Simulation summary

Ag5RhCo6Al4 (space group #42) by PET-OMat-S (machine-learned potential) → Debye characteristic temperature from elastic data 303.4 K
Sc4CTeS (space group #74) by MACE-MPA-0 (machine-learned potential) → Debye characteristic temperature from elastic data 324.4 K
Ti2NbFe (space group #65) by r2SCAN → Debye characteristic temperature from elastic data 402.0 K
In2Al2PAs3 (space group Cmm2) by MACE-MPA-0 (machine-learned potential) → Debye characteristic temperature from elastic data 285.8 K
Ni6Cu4AlGa (space group #12) by SevenNet-l3i5 (machine-learned potential) → Debye characteristic temperature from elastic data 294.9 K
W4Os8Ga3Sn (space group #139) by PET-OMAD-S (machine-learned potential) → Debye characteristic temperature from elastic data 306.1 K
Au8Ga3Sn2 (space group #12) by PBEsol → Debye characteristic temperature from elastic data 168.4 K
Ni2Pd3AuZn6 (space group I4mm) by PBEsol → Debye characteristic temperature from elastic data 318.7 K